Simulation summary

crystal, symmetry, system, method, Seebeck coefficient at 600 K (doping 1e+18 per cm³) [μV/K], Seebeck coefficient at 600 K (doping 1e+19 per cm³) [μV/K], Seebeck coefficient at 600 K (doping 1e+20 per cm³) [μV/K]
Mg4Se3S, Pmn21, electrons, r²SCAN with spin–orbit coupling, -397, -207, -67